{"compound": "NbCrS2Se2", "space_group": "P2/m, monoclinic", "system": "+2.4% strain along [010], no Poisson relaxation", "method": "vdW-DF2", "density of electronic states g(E) within roughly 0.2 eV on either side of the Fermi level [states/eV per atom]": 0.375, "spin polarization ratio near the Fermi energy [%]": 23.31, "maximum local spin moment [Bohr magnetons]": 2.719}
{"compound": "Pb6Sn2Se3Te5", "space_group": "Amm2", "method": "PBEsol", "formation energy per atom [eV per atom]": -0.40}